Calculated properties

SeI2 [No. 136] was studied in rSCAN, where its CBM effective mass equals 0.49 mₑ.